At the MACE-MPA-0 (machine-learned potential) level, orthorhombic Ca2Ti2S5O (space group Fmm2, #42) shows a highest Γ-point phonon frequency of the simulation cell of 492.6 1/cm. At the TM level, YIrZn4 (space group F-43m) shows a calculated max. energy gap near E_F of 0.763 eV and a calculated highest occupied to lowest unoccupied eigenvalue gap of 0.763 eV.